An H atom (neighbours Zn at 1.57 Å (which has 2 O), In at 2.08 Å (4 O); nearest O at 2.75 and 2.81 Å) at an O vacancy holding one H (charge 0; as H on metal; the missing O was bonded to 1 In and 2 Zn; nearest metals Zn at 1.8 Å, In at 1.9 Å, Zn at 2.1 Å, Zn at 2.5 Å and Zn at 3.2 Å) in a-InGaZnO4 at a low density of 5.24 g/cm³ was studied in r2SCAN (remark: not checked against measurements; a learned potential made the glass; this form is never the stable one in HSE06), where its ¹H isotropic hyperfine coupling constant equals 4.8 MHz, its principal hyperfine parameter Aii of ¹H (smallest in magnitude) equals 4.0 MHz, its principal ¹H hyperfine coupling constant of intermediate magnitude equals 4.4 MHz and its A_max(¹H) (hyperfine principal value of largest magnitude) equals 6.1 MHz. Within LAK on r²SCAN geometries, an H atom (neighbours Zn at 1.79 Å (which has 4 O), Zn at 1.97 Å (4 O), In at 2.18 Å (5 O); nearest O at 2.37 and 2.52 Å) at interstitial H (charge 0; as H on metal; nearest metals Zn at 1.8 Å, Zn at 2.0 Å, In at 2.2 Å, Zn at 3.1 Å and Zn at 3.1 Å) in amorphous In-Zn oxide (In:Zn = 1:2) (remark: a learned potential made the glass; the structure isn't a minimum in HSE06; this form is never the stable one in HSE06) is found to have a ¹H isotropic hyperfine coupling constant of 579 MHz, a principal hyperfine parameter Aii of ¹H (smallest in magnitude) of 577 MHz, a principal ¹H hyperfine coupling constant of intermediate magnitude of 578 MHz and an A_max(¹H) (hyperfine principal value of largest magnitude) of 582 MHz.